Calculated properties

Task: estimate the WC result for a (010) slab of Ti-Mo compound TiMo3 [No. 65] (6.7 Å film).
Answer: work function 4.8 eV

Task: estimate the DFT-r2SCAN result for a (110) slab of Sc-Zr compound Sc4Zr [No. 87] (10.1 Å film).
Answer: work function 2.9 eV

Q: What does r2SCAN+SOC give for a (110) slab of Li-Pt-Al compound Li2PtAl [No. 216] (6.4 Å film)?
A: The work function is 3.8 eV.

Q: What does r2SCAN+D3(BJ) give for Ga_Se^{0} (site 3 of 4) in a sheet of ordered In0.875Ga0.125Se (32-atom cell) (remark: doubtful)?
A: The work function is 5.4 eV.

Task: estimate the DFT-PBEsol result for a (100) slab of strontium ruthenium copper oxide (Sr2RuCuO6) [No. 87] (7.9 Å film).
Answer: work function 5.0 eV

Task: estimate the DFT-r2SCAN result for a neutral Cd vacancy in a sheet of CdMn2Br6 (36-atom cell).
Answer: work function 6.4 eV

Q: What does DFT-HSE06 give for the (001) surface of MoPd12 [Im-3] (11.0 Å film)?
A: The work function is 4.9 eV.

Task: estimate the DFT-HSE06 result for a (110) slab of Ca-Pd-Au compound Ca2PdAu [No. 225] (5.0 Å film).
Answer: work function 2.6 eV

Task: estimate the DFT-PBEsol result for a (100) slab of titanium nickel arsenide (TiNiAs) [No. 62] (12.3 Å film).
Answer: work function 3.2 eV

Task: estimate the r2SCAN+rVV10 result for a (110) slab of Zr2Ni2GeSb [No. 122] (6.3 Å film).
Answer: work function 4.2 eV

Task: estimate the r2SCAN+rVV10 result for the (11-20) surface of TaCrAlC [P-6m2] (7.4 Å film).
Answer: work function 4.0 eV

Q: What does DFT-PBEsol give for a (100) slab of Co-Ag-Cu compound Co2Ag2Cu3 [No. 12] (8.5 Å film)?
A: The work function is 4.4 eV.

Task: estimate the HISS result for the (010) surface of Ba4SrAu [P21/m] (16.7 Å film).
Answer: work function 2.3 eV

Q: What does DFT-HSE06 give for a (010) slab of Ca-Pt-Ga-Sn compound Ca2Pt2GaSn3 [No. 8] (8.7 Å film)?
A: The work function is 4.0 eV.

Q: What does BLYP give for a (100) slab of Ti-Ir-Ga compound TiIr2Ga [No. 139] (8.1 Å film)?
A: The work function is 4.1 eV.

Task: estimate the r2SCAN+SOC result for a (110) slab of Mg-Pt-Cu-In compound MgPtCuIn [No. 216] (11.2 Å film).
Answer: work function 4.2 eV